Calculated properties

[r2SCAN] Sr3SiO5 in P4/ncc, no. 130: total (electronic + ionic) dielectric constant = 13.0